Calculated properties

| compound | functional | remark | log10 of the thermal desorption rate constant k_des in s⁻¹ at 200 °C | log10 of the thermal desorption rate constant k_des in s⁻¹ at 300 °C | log10 of the thermal desorption rate constant k_des in s⁻¹ at 400 °C |
|---|---|---|---|---|---|
| Rh(100) with adsorbed cyclo-CH2CH2CH2CHCH | detailed balance with unit sticking on rev-vdW-DF2 | this method missed its lab check on binding energies | 0.5 | 3.4 | 5.5 |
| Al(N(CH3)2)Cl2/NiAl(100) (Al-terminated) | detailed balance with unit sticking on r2SCAN+rVV10//rev-vdW-DF2 | the same calculation in rev-vdW-DF2 missed its lab check on binding energies | -15.9 | -10.0 | -5.9 |
| CH3C(CH2)CH3(ads) on Ni2Al3(10-11) with Al termination | detailed balance with unit sticking on optB88-vdW//rev-vdW-DF2 | the same calculation in rev-vdW-DF2 missed its lab check on binding energies | 1.3 | 4.1 | 6.0 |
| Ru(EtCp)2 adsorbed on Al/Ru-terminated RuAl(110) | detailed balance with unit sticking on optB88-vdW//rev-vdW-DF2 | the same calculation in rev-vdW-DF2 missed its lab check on binding energies | 3.5 | 6.0 | 7.8 |